{"formula": "H4CdZnO4", "sg": "P2/m, No. 10", "case": "point defect V_H× (site 2 of 2), 30 atoms per supercell", "xc": "DFT (LDA)", "net spin moment of the cell [μB]": 0.999, "largest spin moment on one atom [μB]": 0.403}
{"formula": "fluorite calcium fluoride", "case": "point defect S_F, 1 out of 16", "xc": "PBE0", "net spin moment of the cell [μB]": 1, "largest spin moment on one atom [μB]": 0.513}
{"formula": "SnSi3O8", "sg": "Cmmm, No. 65", "case": "point defect N_O (next to 2 Si and 1 Sn), with 12.5% nitrogen", "xc": "DFT-PBE", "net spin moment of the cell [μB]": 1, "largest spin moment on one atom [μB]": 0.268}
{"formula": "NaLiNb2O6", "sg": "R3, No. 146", "case": "point defect Hf_Nb (site 1 of 2), 1 out of 8", "xc": "DFT-PBE", "remark": "doubtful", "net spin moment of the cell [μB]": 0.001, "largest spin moment on one atom [μB]": 0.000}
{"formula": "delafossite CuYO2", "sg": "R-3m, No. 166", "case": "point defect Cd_Cu, with 14.3% cadmium", "xc": "DFT-PBE", "remark": "doubtful: the moment doesn't fit the electron count, so bands are partly filled on this k-mesh", "net spin moment of the cell [μB]": 0.793, "largest spin moment on one atom [μB]": 0.151}
{"formula": "beta-NaFeO2-type LGSe", "case": "point defect I_Se (site 1 of 2), 1 out of 16", "xc": "DFT (LDA)", "net spin moment of the cell [μB]": 0.920, "largest spin moment on one atom [μB]": 0.200}
{"formula": "Al2O3 (aluminum oxide)", "sg": "R-3, No. 148", "case": "point defect Ge_Al (site 2 of 3), with 6.25% germanium", "xc": "DFT-PBE", "net spin moment of the cell [μB]": 0.998, "largest spin moment on one atom [μB]": 0.368}
{"formula": "HfZr2TiO8", "sg": "P2, No. 3", "case": "point defect N_O (site 2 of 4), 1 out of 32", "xc": "DFT-PBEsol", "net spin moment of the cell [μB]": 1, "largest spin moment on one atom [μB]": 0.543}
{"formula": "Hf3ZrO8", "sg": "Pmm2, No. 25", "case": "point defect N_O (site 3 of 6), with 12.5% nitrogen", "xc": "DFT-PBEsol", "remark": "doubtful: the moment doesn't fit the electron count, so bands are partly filled on this k-mesh", "net spin moment of the cell [μB]": 0.573, "largest spin moment on one atom [μB]": 0.293}
{"formula": "YNbO4 (yttrium niobate)", "sg": "P2/c, No. 13", "case": "point defect W_Nb, 1 out of 4", "xc": "DFT-PBEsol", "net spin moment of the cell [μB]": 1, "largest spin moment on one atom [μB]": 0.587}
{"formula": "Al4Se3S", "sg": "P3m1, No. 156", "case": "point defect Zn_Al (site 4 of 4), 1 out of 16", "xc": "PBE+D3(BJ)", "remark": "doubtful: the moment doesn't fit the electron count, so bands are partly filled on this k-mesh", "net spin moment of the cell [μB]": 0.556, "largest spin moment on one atom [μB]": 0.025}
{"formula": "TiSi5C6", "sg": "P3m1, No. 156", "case": "point defect V_C× (site 1 of 6), 48 atoms per supercell", "xc": "DFT-PBEsol", "remark": "doubtful: the moment doesn't fit the electron count, so bands are partly filled on this k-mesh", "net spin moment of the cell [μB]": 0.654, "largest spin moment on one atom [μB]": 0.165}